{"compound": "CuPt-ordered GaP0.5As0.5 (11-20)", "system": "9.8 Å thick film", "method": "HSE06@PBE", "E_vac − E_CBM [eV]": 3.99}
{"compound": "HfO2", "space_group": "Pca21", "system": "(010) surface, 5.1 Å film", "measured": "HfO2 (phase not stated): electron affinity = 2.5 eV", "method": "DFT-LDA", "E_vac − E_CBM [eV]": 4.20}
{"compound": "SnPtS4", "system": "freestanding sheet", "method": "DFT (PBE)", "E_vac − E_CBM [eV]": 4.90}
{"compound": "ordered PbSe0.6Te0.4 (100)", "space_group": "C2/m, No. 12", "system": "6.4 Å thick film", "method": "DFT-LDA", "E_vac − E_CBM [eV]": 4.13}
{"compound": "calcium carbodiimide (11-20)", "space_group": "R-3m, No. 166", "system": "7.4 Å thick film", "method": "PBE0@PBE", "E_vac − E_CBM [eV]": 1.01}
{"compound": "HfMoO5 (010)", "space_group": "Cm, No. 8", "system": "7.7 Å thick film", "method": "r2SCAN meta-GGA", "E_vac − E_CBM [eV]": 4.91}
{"compound": "alpha-gallium monotelluride", "system": "freestanding sheet, 2-layer", "method": "optB88-vdW", "E_vac − E_CBM [eV]": 3.55}
{"compound": "WMoS3Se", "space_group": "Pm", "system": "sheet, 3 layers", "method": "optB86b-vdW", "remark": "doubtful", "E_vac − E_CBM [eV]": 5.21}